First-principles data

At the r²SCAN level, ScPtIn (space group Pnma) shows an electric field gradient V_zz at Pt of 27.7 ×10²¹ V/m² and a Pt quadrupolar asymmetry parameter η_Q of 0.44.

At the HSE06 + SOC level, holes in Sr₅Ge₂N₆ (space group C2/c) shows a maximum power factor per unit relaxation time (PF/τ) at 300 K of 7.6 ×10¹⁰ W/(m K² s), a maximum power factor per unit relaxation time (PF/τ) at 600 K of 14 ×10¹⁰ W/(m K² s) and a maximum power factor per unit relaxation time (PF/τ) at 900 K of 16 ×10¹⁰ W/(m K² s).

At the r²SCAN level, ZrTiMn (space group Imma) shows a Curie temperature of 426 K, a molecular-field ordering temperature of 501 K, a Curie–Weiss temperature of 501 K and an energy span of the magnon dispersion of 157 meV.

At the r²SCAN with HSE06 band edges level, Fe replacing Li in Li₄GeO₄ (space group Cmcm) (site 8g at 0.15 0.27 0.25) shows a (−1/−2) defect level below the bottom of the conduction band of 0.29 eV.